Simulation summary

Within HSE06, the point defect Zr_{Y} in cubic yttrium oxide (Ia-3) (charge 0, spin 1/2, on the Y site with 6 O at a mean 2.28 Å, about C3 symmetry, nucleus: Y with 6 O at 2.25 to 2.32 Å, 3.5 Å from the atom with the most spin, mean of 3 alike) (remark: hardly checked against measurements for such a metal; the isotropic part lacks core polarization) is found to have a ⁸⁹Y hyperfine A-tensor eigenvalue of smallest magnitude of -2.98 MHz, an intermediate-magnitude principal component of A(⁸⁹Y) of -3.17 MHz and a largest-magnitude principal value of the ⁸⁹Y hyperfine tensor of -3.39 MHz.
A nearest-neighbor P_{Si}–Y_{Hf} pair in hafnium silicate (I41/amd) (charge -1, spin 1/2, about C1 symmetry, nucleus: Hf with 8 O at 2.08 to 2.28 Å, 3.45 Å from the atom with the most spin) was studied in r²SCAN on HSE06 geometries (remark: this charge is never the stable one; the isotropic part lacks core polarization), where its isotropic component of the ¹⁷⁷Hf hyperfine tensor equals -8.35 MHz and its ¹⁷⁷Hf dipolar HFC A_dip (A∥ = A_iso + 2A_dip) equals 0.28 MHz.